DFT results

Task: estimate the revTPSS result for Ta substituting for Nb in rock-salt NbC [Fm-3m] (1 in 16) (remark: doubtful: it includes the strain energy of another functional's geometry).
Answer: substitution energy -0.07 eV

Task: estimate the r2SCAN meta-GGA result for an O dopant on a N site (O_N) in hexagonal WHfN2 [No. 187] (1 of 18 replaced) (remark: doubtful: it includes the strain energy of another functional's geometry).
Answer: substitution energy -0.37 eV

Task: estimate the DFT (PBEsol) result for a Sb dopant on a Mo site (Sb_Mo) in hexagonal MoNb2TiN4 [No. 187] (1 of 4 replaced) (remark: doubtful: it includes the strain energy of another functional's geometry).
Answer: substitution energy 5.79 eV

Q: What does PET-OMAD-S (machine-learned potential) give for a Cl dopant on a Se site (Cl_Se) (3-fold site) in rhombohedral GeSc2Se2Te2 [No. 160] (1 of 8 replaced) (remark: doubtful: it includes the strain energy of another functional's geometry)?
A: The substitution energy is -0.59 eV.

Task: estimate the PET-OMat-S (machine-learned potential) result for a Ga dopant on an Au site (Ga_Au) in rhombohedral AuPd [No. 166] (1 of 16 replaced).
Answer: substitution energy -1.16 eV

Q: What does DFT (PBEsol) give for a Br dopant on a Cl site (Br_Cl) in a sheet of zirconium nitride chloride (1 of 8 replaced)?
A: The substitution energy is 0.34 eV.

Q: What does DFT-LDA give for a Sb dopant on a Se site (Sb_Se) (next to 2 Hf and 1 Zr) in monoclinic ZrHfS2Se2 [No. 6] (1 of 8 replaced) (remark: doubtful: it includes the strain energy of another functional's geometry)?
A: The substitution energy is 2.44 eV.

Task: estimate the DFT-LDA result for a Cl dopant on a Se site (Cl_Se) (next to 3 Mo) in trigonal MoWSe2Te2 [No. 156] (1 of 8 replaced) (remark: doubtful: it includes the strain energy of another functional's geometry).
Answer: substitution energy 0.38 eV

Task: estimate the DFT (PBEsol) result for an Ag dopant on a Ru site (Ag_Ru) (next to 8 Ru and 4 Ta) in tetragonal ordered Ta0.5Nb0.5Ru3 [No. 123] (1 of 24 replaced).
Answer: substitution energy 0.73 eV

Task: estimate the rev-vdW-DF2 result for a Sb dopant on a Te site (Sb_Te) (site 3 of 3) in trigonal WNbSTe3 [No. 156] (1 of 12 replaced).
Answer: substitution energy 0.64 eV

Task: estimate the DFT-LDA result for a Cd dopant on a Ga site (Cd_Ga) in rhombohedral Al2GaInO6 [No. 146] (1 of 4 replaced) (remark: doubtful: it includes the strain energy of another functional's geometry).
Answer: substitution energy 4.21 eV

Q: What does PET-OMat-S (machine-learned potential) give for a Bi dopant on a Se site (Bi_Se) (site 1 of 2) in trigonal PtSnS2Se2 [No. 156] (1 of 8 replaced) (remark: doubtful: it includes the strain energy of another functional's geometry)?
A: The substitution energy is 1.30 eV.

Q: What does PBE+D3(BJ) give for In substituting for Ta in 1T-TaSe2 [P-3m1] (under -3% of biaxial strain in the (0001) plane, 1 in 9)?
A: The substitution energy is 3.12 eV.

Q: What does DFT (PBE) give for a S dopant on a C site (S_C) (next to 6 Hf) in rhombohedral NbHf3C4 [No. 166] (1 of 16 replaced)?
A: The substitution energy is -0.21 eV.

Task: estimate the PET-OMat-S (machine-learned potential) result for a Nb dopant on a Ti site (Nb_Ti) in rhombohedral TiVCN [No. 160] (1 of 7 replaced).
Answer: substitution energy 1.31 eV

Q: What does DFT (PBE) give for a N dopant on a S site (N_S) (3-fold site) in monoclinic MgSr2B2S6 [No. 12] (1 of 18 replaced) (remark: doubtful: it includes the strain energy of another functional's geometry)?
A: The substitution energy is 1.39 eV.

Q: What does r2SCAN meta-GGA give for an As dopant on a C site (As_C) (site 1 of 3) in monoclinic Ti6C5N [No. 12] (1 of 15 replaced)?
A: The substitution energy is 2.82 eV.

Q: What does PET-OMAD-S (machine-learned potential) give for a Si dopant on an Al site (Si_Al) in B1 aluminum arsenide (1 of 16 replaced)?
A: The substitution energy is 0.69 eV.

Task: estimate the rev-vdW-DF2 result for V substituting for W in WMoS2Te2 [P3m1] (1 in 4).
Answer: substitution energy -0.65 eV

Q: What does DFT (PBE) give for In substituting for Sn in α-PbO2-type SnO2 [Pbcn] (1 in 8)?
A: The substitution energy is 2.19 eV.

Task: estimate the PET-OMat-S (machine-learned potential) result for a Sn dopant on an In site (Sn_In) in monoclinic Al3InPAs3 [No. 8] (1 of 4 replaced).
Answer: substitution energy 0.66 eV

Q: What does PBEsol+D3 give for K substituting for Sr in SrB4S7 [Pmn21] (1 in 4) (remark: doubtful: it includes the strain energy of another functional's geometry)?
A: The substitution energy is 3.07 eV.

Q: What does PET-OMat-S+D3(BJ) (machine-learned potential) give for a Na dopant on a Mg site (Na_Mg) in ilmenite-type magnesium metastannate (1 of 8 replaced)?
A: The substitution energy is 3.63 eV.

Task: estimate the r2SCAN meta-GGA result for Ge substituting for Al in Mg2GaAl3O8 [R-3m] (1 in 6).
Answer: substitution energy 6.51 eV